Formula & Symmetry & Case & Theory & ⟨d$_{NN}$⟩ [angstrom] & d$_{min}$(Ni–first shell) [angstrom] & Longest Ni–X distance (X = first-shell neighbor) [angstrom] \\
\hline
Ni$_{3}$ZrGe$_{2}$Si$_{2}$ & Pm, no. 6 & +1.8% shear, axes [010] and [100] & DFT (r2SCAN) & 2.355 & 2.222 & 2.950 \\